gaseous cyclo[C(CHCHO)CHCHCHCH], 10 Pa in 100 Pa of N2 by unimolecular rate theory on CCSD(T)//PBE0-D3(BJ) (remark: the same calculation in ωB97M-V missed its lab check on main-group rates; faster routes may be missing) → log10 of an upper bound on the total one-step unimolecular decomposition rate in s⁻¹ (100 °C) -28.4, log10 of an upper bound on the total one-step unimolecular decomposition rate in s⁻¹ (200 °C) -18.8, log10 of an upper bound on the total one-step unimolecular decomposition rate in s⁻¹ (300 °C) -12.5, log10 of an upper bound on the total one-step unimolecular decomposition rate in s⁻¹ (400 °C) -8.1, temperature at which an upper bound on the total one-step unimolecular decomposition rate reaches 0.01 s⁻¹ 615 °C
gaseous Co(Me-amd)2, 10 Pa in 100 Pa of N2, Me-amd: N,N'-dimethylacetamidinate by unimolecular rate theory on ωB97M(2)//PBE0-D3(BJ) (remark: the same calculation in ωB97M-V missed its lab check on main-group rates; a ground state's spin is unsure) → log10 of an upper bound on the total one-step unimolecular decomposition rate in s⁻¹ (100 °C) -17.3, log10 of an upper bound on the total one-step unimolecular decomposition rate in s⁻¹ (200 °C) -9.2, log10 of an upper bound on the total one-step unimolecular decomposition rate in s⁻¹ (300 °C) -4.0, log10 of an upper bound on the total one-step unimolecular decomposition rate in s⁻¹ (400 °C) -0.3